Calculated properties

rev-vdW-DF2 run on (11-20) Ba3SrPt3 surface (space group R-3), film thickness 9.3 Å finished: mean density of states in a window of roughly ±0.2 eV centred on EF = 0.549 states/eV per atom